Calculated properties

rhombohedral magnesium triflate in R-3
functional: r2SCAN+rVV10
modulus of rigidity: 14 GPa
Young's modulus of elasticity: 33 GPa